We ran r2SCAN on r2SCAN+rVV10 geometries on As-doped 2H-MoTe2 (P63/mmc, 6.25% of Te sites substituted, 1.6×10²¹ cm⁻³) (periodically doped bulk layered solid, neutral dopants, cell held at the pristine r2SCAN+rVV10 size and shape, no spin-orbit interaction) (remark: not checked against measurements; its carriers are neither clearly free nor bound) and found that its energy of the K conduction-band valley above the conduction-band minimum (undoped host) is 0.139 eV, its change on doping in the energy of the conduction valley at K relative to the band edge is -0.066 eV and its undoped-host depth of the valence-band extremum at K below the valence-band edge is 0.071 eV.